DFT results

formula	space group	theory	result
monoclinic YGeSbTe4	No. 8	AMSET without the carriers' screening of phonons (r²SCAN's bands fitted to HSE06's, with spin-orbit coupling)	POP share of the total hole scattering rate at 900 K (pure crystal) 92 %; thermoelectric power factor (PF) anisotropy ratio, best/worst axis, with hole doping optimized for the best axis (AMSET, T = 900 K) 13.9; maximum p-type power factor along the best axis at 900 K from AMSET 14.6 μW/(cm K²); hole conductivity σp from AMSET (10¹⁹ holes/cm³, 900 K) 15 S/cm; hole mobility at p = 10¹⁹ cm⁻³ and 900 K (AMSET) 9 cm2/V·s
rhombohedral K4RuF6	No. 167	r²SCAN	B0 38 GPa